Calculated properties

formula & system & method & mean Cl–Zr distance (defect Cl to 2 Zr neighbours) [Å] \\
\hline
monoclinic ZrO$_{2}$ & Cl on the O site, charge 0, at a 3-fold site of O, C1 symmetry & PBEsol at r2SCAN's lattice & 2.433 \\